DFT results

With HSE06, we obtain for a chromium atom occupying a hafnium lattice site in Hf1 O4 Zr1 (No. 2) (an ordered alloy) (remark: this method missed its lab check on levels) a 300 K emission peak width (FWHM) for capture of a CBM electron by the 0 charge state of 0.77 eV.
With HSE06, we obtain for an arsenic atom occupying an oxygen lattice site in MgAl2O4 spinel (remark: not checked against measurements) an emission FWHM at room temperature for hole capture in charge state -1 of 0.74 eV.